bixbyite In2O3 (Ia-3), Na on In's site, on the 24d site with 6 O neighbours at a mean 2.19 Å
functional: HSE06
remark: the host's gap may be too narrow
(1+/0) thermodynamic transition level above the valence band edge: 1.24 eV
(1+/0) thermodynamic transition level below the conduction band edge: 1.36 eV
(0/2-) thermodynamic transition level above the valence band edge: 1.56 eV
(0/2-) thermodynamic transition level below the conduction band edge: 1.04 eV

As dangling-bond defect (two Ga back bonds) in the near-interface region of the Al₂O₃/GaAs(001) stack with As-terminated GaAs, 0.7 Å into the GaAs from interface 1, the upper As-terminated (001) face of GaAs against Al2O3, Fermi level at the VBM of GaAs, against H2 molecules
functional: HSE06
remark: one site in one model; not checked against measurements
formation energy relative to the H-passivated site (q = +1): -0.48 eV
formation energy relative to the H-passivated site (q = 0): 0.58 eV
formation energy relative to the H-passivated site (q = -1): 1.24 eV

Cu diffusion along the (11-23)[1-100] symmetric tilt grain boundary in hcp Ru
functional: RPBE
remark: the same calculation in r2SCAN missed its lab check
relative stability of substitutional Cu (energy above the lowest-energy Cu state there): 0.00 eV
energy of the Cu_Ru–V_Ru pair relative to the most stable Cu state there: 1.50 eV
E(Cu interstitial or interstitialcy) − E(most stable Cu state there): 1.34 eV

process WH(g) + e⁻ → W⁺(g) + H(g) + 2e⁻
functional: ωB97M-V//ωB97X-D3(BJ)
remark: not checked against measurements; includes a large, rough spin-orbit shift
0 K thermochemical limit for the reaction: 10.45 eV